initially bare MgO(100), then modified (O replaced by 2 Cl: 0.7 per nm²), recoil ejection of Cl from the surface, kick along the outward normal to the Cl atom, which has 2 Cl-Mg bonds to the surface and is outermost, 1.41 nm² cell at 0 K, one trajectory after a recoil of 5.393 eV by r2SCAN molecular dynamics → restoring force F acting on the recoiling Cl atom at 9.72 fs 1.24 eV/Å, restoring force F acting on the recoiling Cl atom at 20.41 fs 1.17 eV/Å, restoring force F acting on the recoiling Cl atom at 29.93 fs 0.88 eV/Å, restoring force F acting on the recoiling Cl atom at 42.03 fs 0.59 eV/Å